Calculated properties

Calculations on orthorhombic SnCs₄Te₂S₂ [Cmm2] with PBEsol (remark: doubtful: the cell and its end members may not have kept one structure) yield a Cs₄SnS₄–Cs₄SnTe₄ mixing energy (P-43m endmembers as reference) of 21.37 meV atom⁻¹.